Computed values

The Lu<sub>Hf</sub>–Cu<sub>i</sub> pair in monoclinic hafnia (charge +1, spin 1/2, about C1 symmetry, nucleus: Cu with 4 O at 1.90 to 1.92 Å and 2 Hf at 2.55 Å, part of the defect and with the most spin) was studied in PBEsol on HSE06 geometries (remark: transition-metal guests' couplings missed their lab check; the orbital term is left out, and may be large), where its axial ⁶³Cu hyperfine coupling b (A∥ = a + 2b) equals -202 MHz.